First-principles data

RPBE run on intergranular diffusion of silicon along the Σ5(210)[001] symmetrical tilt boundary of bcc tungsten (remark: the same calculation in r2SCAN missed its lab check) finished: Em^[1-20] (Si interstitial/interstitialcy) = 2.26 eV
r²SCAN with a full core hole run on a-GaZnO (Ga:Zn = 5:1), O atom (neighbours Ga at 1.87 Å (which has 4 O), Ga at 1.91 Å (4 O), Ga at 1.93 Å (4 O); 1.81 Å from the defect) at an O vacancy (charge +2; the missing O was bonded to 2 Ga and 2 Zn; nearest metals Ga at 2.2 Å, Ga at 2.4 Å, Zn at 2.5 Å, Zn at 2.7 Å and Ga at 3.0 Å) (remark: such values missed their lab check; a learned potential made the glass; includes a lasting rearrangement of the glass) finished: defect-induced shift of the same atom's O K-edge onset = 0.36 eV, shift of the intensity-weighted mean energy of the O K-edge absorption vs. the same atom with the defect absent = -0.61 eV
transition-state theory on r²SCAN+rVV10 run on TiSi2O6 glass, reaction Ti-O + NH3 → Ti-NH2 + H-O of one molecule with one Ti-O bond, at one 1.79 Å bond picked as typical, with the attacked Ti bonded to 4 O, and the leaving O to 1 Si and 1 Ti at an angle of 129° to the bond (remark: not checked against measurements; a learned potential made the glass; other bonds change too; the search is unsure in glasses with a metal; the attacked bond doesn't fully break; no tunnelling or back reaction) finished: log10(r/s⁻¹) for the per-bond rate r at 400 °C and an equilibrium gas pressure of 1 bar = -2.8, log10(r/s⁻¹) for the per-bond rate r at 900 °C and an equilibrium gas pressure of 1 bar = 1.1
PW6B95-D3(BJ)//ωB97X-D3(BJ) run on reaction of BBr3 with CH3CH(CH3)OH to form BBr2OCH(CH3)2 and HBr in the gas phase (remark: the same calculation in ωB97M-V missed its lab check on activation energies) finished: singlet TS enthalpy relative to isolated reactants (T = 298 K) = 3.2 kJ mol⁻¹
r²SCAN-D4//ωB97X-D3(BJ) run on the gas-phase ion-pair formation e⁻ + WCl5(OtBu) → WCl5⁻ + OtBu⁺ (rearranged) + e⁻ (remark: not checked against measurements) finished: thermodynamic threshold energy at 0 K = 5.94 eV
HSE run on O dangling bond (backed by one Si) with added H near the interface of SiO2 on Si(001) under 1.5% biaxial compression, 5.4 Å into the amorphous SiO2 from interface 1 (remark: one site in one model; shallow levels aren't counted; a lower structure may be missing) finished: stable charge q for EV ≤ EF ≤ EC of Si = 0.00 e
PW6B95-D3(BJ)//ωB97X-D3(BJ) run on the gas-phase abstraction Nb(N(CH3)2)5 + CH3 → Nb(CH3NCH2)(N(CH3)2)4 + CH4 (remark: the same calculation in ωB97M-V missed its lab check on activation energies) finished: enthalpic barrier at 298 K from infinitely separated reactants along the doublet reaction path = 17.3 kJ mol⁻¹
r²SCAN run on Ga2O3 in the amorphous phase, O atom (bonded to 3 Ga; 3.63 Å from the defect) at an O vacancy holding two H (charge +2; as one H on metal and a hydroxyl; the missing O was bonded to 3 Ga; nearest metals Ga at 1.9 Å, Ga at 2.3 Å, Ga at 2.5 Å, Ga at 2.7 Å and Ga at 2.9 Å) (remark: not checked against measurements; a learned potential made the glass; without the cell's charged background, about 0.2 eV higher per unit of positive charge; with the core hole its sign may differ) finished: O 1s binding energy shift in the initial-state approximation, relative to the O mean in the pristine film = 0.40 eV, initial-state O 1s core-level binding energy shift relative to the same atom in the defect-free structure = -0.03 eV
rev-vdW-DF2 run on Ir(acac)(CO)2 adsorbed on Ir(211) precovered with 2.2 Si per nm², 1.82 nm² cell, acac: acetylacetonate finished: d_min(Ir–Si), adsorbate Ir to surface Si = 2.38 Å, shortest iridium-iridium bond from adsorbate to surface = 2.80 Å, d_min(C–Ir), adsorbate C to surface Ir = 1.96 Å, d_min(O–Ir), adsorbate O to surface Ir = 2.11 Å, d_min(O–Si), adsorbate O to surface Si = 1.93 Å, longest C-C bond length in the adsorbate = 1.51 Å
r²SCAN-D4/SMD//B3LYP-D4 run on H3PO4-mediated aqueous Si-O bond scission in Si(CH2CH2CF3)(CH3)2-OSiH3, modelling a silylated oxide or a low-k film, 3 further explicit waters, etchant at 1 mol/L, direct path with no adduct (remark: this method missed its lab check; the change with temperature is unreliable) finished: log₁₀(k_TST/s⁻¹) per bond (80 °C, [etchant] = 1 M) = -4.2, log₁₀(k_TST/s⁻¹) per bond (160 °C, [etchant] = 1 M) = -3.1
GGA-PBEsol run on Pt (platinum) (Fm-3m), unsupported (111) film with a thickness of 0.68 nm, made, 3 atomic layers, with 7.5 N atoms/nm² adsorbed in an ordered layer on the top face, 300 K, current along [10-1], by projection on atomic spheres (remark: the adsorbed layer is unstable against desorbing as molecules) finished: fraction of the ballistic conductance carried by the adsorbed N atoms = 3.0 %, fraction of the ballistic conductance carried by layer 1 from the top = 17.9 %, fraction of the ballistic conductance carried by layer 2 from the top = 38.0 %, fraction of the ballistic conductance carried by layer 3 from the top = 41.0 %
r²SCAN run on amorphous In-Ga-Zn oxide (In:Ga:Zn = 1:2:1), Ga atom (bonded to 4 O; 3.83 Å from the defect) at an O vacancy (charge +2; the missing O was bonded to 1 In, 1 Ga and 2 Zn; nearest metals Ga at 2.5 Å, In at 2.6 Å, Zn at 2.6 Å, Zn at 3.4 Å and Ga at 3.5 Å) (remark: not checked against measurements; a learned potential made the glass; without the cell's charged background, about 0.2 eV higher per unit of positive charge; with the core hole its sign may differ) finished: Ga 1s binding energy shift in the initial-state approximation, relative to the Ga mean in the pristine film = -0.14 eV, initial-state Ga 1s core-level binding energy shift relative to the same atom in the defect-free structure = 0.11 eV
r²SCAN run on Al0.67Sc0.33N:As (wurtzite, 8.33% of anion sites substituted), stress-free, one quasi-random Al32Sc16N44As4 cell, uniform polarization reversal through the layered hexagonal structure (remark: not checked against measurements) finished: ferroelectric switching barrier = 217.9 meV per formula unit, energy difference between the reversed and initial states at fixed dopant positions = 9.5 meV per formula unit, c-axis spontaneous polarization, half the polarization change on switching = 105.7 μC/cm²
PBEsol at r²SCAN's lattice run on bixbyite In2O3 (Ia-3), N on O's site next to Ti on In's site, charge +3, C1 symmetry, local vibrational mode: the 2nd highest of 2 found about its light atoms, mainly a stretch of Ti-N (remark: its lab check passed, but had no case like this; may lie within the host's longitudinal optical band) finished: harmonic vibrational wavenumber = 620 cm-1
G0W0 from r²SCAN + r²SCAN relaxation energies run on zircon-type ZrSiO4, substitutional Mg impurity at the Si site (remark: the host's gap may be too narrow; the carriers probably lie mostly on the host's atoms; not converged with the cell's size; not checked against measurements) finished: (+2/+1) thermodynamic transition level above the valence band edge = 1.54 eV
PBEsol ΔSCF on HSE06 geometries run on 4H-SiC substrate with its polar faces covered by nitrided SiO2, N atom (bonded to 3 Si at 1.71 to 1.89 Å; 2.4 Å from the defect's centre; 1.1 Å into the amorphous SiO2 from the interface at the Si face (0001) of 4H-SiC) at interstitial H (charge -1; 2.1 Å into the amorphous SiO2 from the interface at the Si face (0001) of 4H-SiC) in a stack (remark: atoms' shifts narrowly missed their lab check; one small model of the interface) finished: XPS binding-energy shift of N 1s from the same atom's defect-free value = -1.70 eV, initial-state component of the N 1s CLS vs. the same atom in the defect-free cell = -1.64 eV, final-state term of ΔEB(N 1s) relative to the same atom in the defect-free model = -0.06 eV
DD-PBE0 on HSE06 geometries run on wurtzite GaN (P63mc), As on N's site next to Mn on Ga's site, charge +1, spin 3/2, about Cs symmetry, nucleus: Ga with 4 N at 1.91 to 1.97 Å, 2.84 Å from the atom with the most spin, mean of 2 alike finished: ⁶⁹Ga nuclear quadrupole coupling eQV_zz/h = -15.4 MHz, Voronoi spin population of the atom = 0.005 electrons
r²SCAN run on O_i defect in amorphous In-Ga-Zn oxide, cation ratio In:Ga:Zn = 2:3:1, mean over sites (remark: a learned potential made the glass; not checked against measurements; it may sooner change its charge at most sites; a lower hop is often missed) finished: lowest single-hop barrier (charge 0, the O-O bond passes to another pair of O) = 1.07 eV
DD-r²SCAN run on diamond cubic silicon, pair made of a substitutional Ga atom and a Ni interstitial defect, net spin 1 μB at charge 0 and 0 μB at charge -1 finished: generalised configuration coordinate offset ΔQ between the 0 and -1 charge states = 1.98 amu^½ Å, largest atom displacement on changing charge state, 0/-1 = 0.23 Å
LAK on r²SCAN geometries run on amorphous 10:1:1 indium-gallium-zinc oxide, Zn atom (bonded to 5 O; to 4 O without the defect; 2.52 Å from the defect) at an O vacancy holding two H (charge +2; as one H on metal and a hydroxyl; the missing O was bonded to 3 In and 1 Ga; nearest metals Ga at 1.8 Å, In at 2.2 Å, In at 2.5 Å, In at 2.8 Å and In at 3.6 Å) (remark: such values missed their lab check; a learned potential made the glass; includes a lasting rearrangement of the glass; the sign means little, as η is near 1) finished: zinc-67 quadrupolar coupling C_Q = 17.6 MHz
HISS run on O_i near the a-SiO2/1L-MoS2 interface, 7.8 Å into the amorphous SiO2 from interface 2, bonded to 1 O + 1 Si at charge 0, bonded to 2 Si at charge -2 (remark: one site in one model; shallow levels aren't counted) finished: lowest-energy charge state when the Fermi level lies at the monolayer MoS2 valence-band edge = 0.00 e, q_stable (EF = E_CBM of monolayer MoS2) = -2 e
TASK on r²SCAN geometries run on cubic SrTiO3 (Pm-3m) with W on 6.25% of the Ti sites (1.0×10²¹ cm⁻³), periodic array of neutral dopants, at the undoped r2SCAN lattice, no spin-orbit coupling (remark: not checked against measurements) finished: energy of the lowest VBM-derived level in the doped crystal relative to the undoped VBM = -0.240 eV, share of the valence-band-edge spectral weight in the lowest split level = 22 %, shift caused by doping in the second lowest of the levels split from the top of the valence band = -0.085 eV, spectral weight of the second-lowest sublevel of the split valence band edge = 76 %
DD-RSH-CAM run on zinc-blende ZnS, W interstitial defect (remark: a lower state may be missing; this method missed its lab check) finished: most positive stable charge state = 3 e, lower limit of the stable charge states = -1 e
r²SCAN+rVV10 run on (100) facet of LiF, ligand transfer F* + Ga(CH3)3 → CH3* + GaF(CH3)2, which hands CH3 to a top Li atom (originally bonded to 5 F), 1.18 nm² cell (remark: this method missed its lab check on barriers; a higher saddle may lie on the way; no saddle was found; the ligand ends on another atom) finished: effective activation energy Ea,eff (largest uphill climb from any state to a later one, desorption included) = 3.03 eV
PBE0-D3(BJ)//ωB97X-D3(BJ) run on gas-phase dissociative ionization e⁻ + SbMe2(OiPr) → SbMe2⁺ + OiPr + 2 e⁻ (remark: not checked against measurements) finished: thermodynamic threshold energy at 0 K = 10.39 eV
r²SCAN+rVV10 run on bare Mo(110), surface Mo atom (bonded to H and 10 Mo, and to C of the adsorbate; level with the adsorbate-free surface's top heavy atom) beside intact adsorbed MgCp2, coverage 0.89 per nm² (remark: partly dissociated, with a bond stretched by over 18%) finished: interatomic distance between bonded Mo and H atoms = 1.96 Å, d_min(Mo–Mo) = 2.62 Å, length of the longest molybdenum–molybdenum bond = 3.17 Å, Mo(surface)-C(adsorbate) bond distance = 2.35 Å
HSE run on alpha-quartz silica, pair made of a substitutional Al impurity at the Si site and a substitutional Ge impurity at the Si site, net spin 1 μB at charge 0 and 0 μB at charge -1 (remark: such values missed their lab check) finished: emission FWHM at 0 K for electron capture in charge state 0 = 0.69 eV
binary-encounter-Bethe (BEB) theory on G0W0 levels//ωB97X-D3(BJ) run on gaseous AsH2(OtBu), name: (tert-butoxy)arsine (remark: not checked against measurements) finished: electron energy at which the ionization cross section peaks = 72 eV
rev-vdW-DF2//r²SCAN+rVV10 run on OH adsorbed on hydroxylated monoclinic ZrO2(-111), with 2.3 terminal OH, 2.3 bridging OH and 2.3 H2O per nm², coverage 0.75 per nm², intact (remark: not checked against measurements) finished: adsorption energy (negative if bound) = -1.46 eV
r²SCAN+rVV10 run on (10-10) surface of β-Si3N4 terminated by NH2 (4.5 nm⁻²) and NH (4.5 nm⁻²), etch step (*N)3SiF + HF(g) + H2O(g) → (*N)2SiF2 + *NH + H2O(g) (HF breaking the Si-N back bond, with H2O as the proton's relay), 1.32 nm² cell finished: vibrational zero-point energy of the separated products relative to that of the separated reactants = 0.12 eV
HSE06 on r²SCAN geometries run on F-43m BAs host with magnesium incorporated at 1.56% of the boron lattice positions (5.7×10²⁰ cm⁻³), periodic array of neutral dopants, at the undoped r2SCAN lattice, no spin-orbit coupling (remark: not checked against measurements) finished: E_VBM − EF = 0.200 eV, EC − EF = 1.838 eV
rev-vdW-DF2 run on subsurface interstitial S under the Nb(110) surface, 1.6 S atoms/nm², most stable site 2.15 to 4.3 Å deep finished: maximum host-atom displacement = 0.75 Å, lattice distortion energy of the host = 2.28 eV